Calculated properties

We ran DFT-HSE06 on Pb5S2Se2Te [R3m] and found that its calculated smallest direct gap is 0.863 eV.
We ran CHGNet 0.3.0 (machine-learned potential) on VFe$_3$ [No. 221] (-0.5% [111] uniaxial strain) (remark: without LO-TO splitting) and found that its highest zone-center phonon is 254 cm-1.
We ran DFT-r2SCAN on Y$_2$ScInN$_4$ [No. 65] and found that its electron effective mass is 0.31 m_e.
We ran DFT (LDA) on VMoSb$_4$ [No. 8] (remark: doubtful: it includes the strain energy of another functional's geometry) and found that its formation energy is -0.1 eV/atom.
When GaB$_4$As$_3$PSb [No. 1] (-2.4% [100] uniaxial strain) is calculated with SevenNet-l3i5 (machine-learned potential), the volume is 15 Å³/atom.
We ran DFT-r2SCAN on BaSn$_2$O$_3$ [No. 15] and found that its hole mass (harmonic mean over directions) is 0.731 m_e.
We ran PBEsol+D3 on GaAl2P2Sb [I-4m2] (at 2 GPa) and found that its volume is 22 Å³/atom.
When CsPbBiF$_6$ [No. 149] is calculated with DFT-PBEsol, the calculated band gap is 3.5 eV.